Calculated properties

Within PW91, a two-dimensional crystal of MoS2 (uniaxial strain of +0.75% parallel to the shortest primitive vector) is found to have a min. optical phonon freq. at Γ (imag. as negative) of 273.3 cm-1.
Within PET-MAD-S 1.6 (machine-learned potential), TaHfSi2 (No. 11) is found to have a min. optical phonon freq. at Γ (imag. as negative) of 113.7 cm-1.
2H-WSe2 (-3.6% equibiaxial strain in (0001)) was studied in PET-OMat-S+D3(BJ) (machine-learned potential), where its min. optical phonon freq. at Γ (imag. as negative) equals 22.03 cm-1.
Within PBEsol, Ta2O5 (No. 55) (-3% equibiaxial strain in (001)) is found to have a min. optical phonon freq. at Γ (imag. as negative) of -32.79 cm-1, a mean electronic dielectric constant ε_∞ of 4.202 and a n_avg (long-wavelength limit, mean over directions) of 2.050. Experimentally, unstrained Ta2O5 (phase not stated) has an electronic permittivity of 4.84 (from refractive index squared) and a refractive index of 2.24 (single crystal, at 514.5 nm).
Within PET-OMat-S (machine-learned potential), Li3Ti2Ir3B (No. 160) is found to have a min. optical phonon freq. at Γ (imag. as negative) of 28.58 cm-1.
Within MACE-MPA-0 (machine-learned potential), OsTeSe (No. 31) is found to have a min. optical phonon freq. at Γ (imag. as negative) of 87.24 cm-1.
Within rigid-ion Morse (force field), MgZr2O5 (Cmcm) is found to have a min. optical phonon freq. at Γ (imag. as negative) of 64.52 cm-1.
Al2AsSb (R3m) (-2% uniaxial strain along [11-20]) was studied in r2SCAN, where its min. optical phonon freq. at Γ (imag. as negative) equals 63.39 cm-1.
Within LDA, ScGaSb2 (No. 156) (in the unit cell of AlGaSb2) is found to have a min. optical phonon freq. at Γ (imag. as negative) of -27.45 cm-1.
ordered Na0.5Li0.5C (No. 44) (+3% equibiaxial strain in (010)) was studied in r²SCAN+D3(BJ), where its min. optical phonon freq. at Γ (imag. as negative) equals 171.2 cm-1.
Mn3FeNi4 (No. 123) was studied in PET-OMat-S (machine-learned potential), where its min. optical phonon freq. at Γ (imag. as negative) equals 88.46 cm-1.
wurtzite ZnS (P63mc) (+2.25% uniaxial strain along [0001]) was studied in LDA, where its min. optical phonon freq. at Γ (imag. as negative) equals 73.82 cm-1.
AuAgIn3 (No. 5) was studied in MACE-MPA-0 (machine-learned potential), where its min. optical phonon freq. at Γ (imag. as negative) equals 19.76 cm-1.
Within PET-MAD-S 1.6 (machine-learned potential), PtAgCuAl (Pmmm) is found to have a min. optical phonon freq. at Γ (imag. as negative) of 86.98 cm-1.
Within GFN1-xTB (tight binding), Ag5FCl4 (No. 139) is found to have a min. optical phonon freq. at Γ (imag. as negative) of -51.23 cm-1.
Within PBEsol, Li5NCl2 (No. 166) (uniaxial strain ∥ [1-100]: +1.5%, transverse dimensions constant) is found to have a min. optical phonon freq. at Γ (imag. as negative) of 100.7 cm-1, a mean electronic dielectric constant ε_∞ of 3.717 and a n_avg (long-wavelength limit, mean over directions) of 1.928.
Within LDA, rutile HfO2 (No. 136) (-3% equibiaxial strain in (001)) is found to have a min. optical phonon freq. at Γ (imag. as negative) of -43.91 cm-1.
Within PBEsol, Zn3SeTe2 (No. 119) (+1.2% uniaxial deformation along [001]) is found to have a min. optical phonon freq. at Γ (imag. as negative) of 50.73 cm-1.
Within PBE, K2Ag2SeTe (No. 99) (+1.6% uniaxial deformation along [001]) is found to have a min. optical phonon freq. at Γ (imag. as negative) of 12.18 cm-1.
Within optB88-vdW, Ag3Au (No. 221) (in the unit cell of Ag3In) is found to have a min. optical phonon freq. at Γ (imag. as negative) of 83.59 cm-1.
β-Sn3N4 (No. 176) was studied in r2SCAN, where its min. optical phonon freq. at Γ (imag. as negative) equals 61.98 cm-1.
Within SevenNet-l3i5+D3(BJ) (machine-learned potential), Cd3ZnSe2Te2 (No. 156) is found to have a min. optical phonon freq. at Γ (imag. as negative) of 23.75 cm-1.
SrBaHf2O6 (Fm-3m) was studied in SevenNet-l3i5 (machine-learned potential), where its min. optical phonon freq. at Γ (imag. as negative) equals -107.8 cm-1.
A two-dimensional crystal of ordered In0.5Ga0.5S (biaxial strain ε_∥ = +1%) was studied in r2SCAN, where its min. optical phonon freq. at Γ (imag. as negative) equals 56.42 cm-1.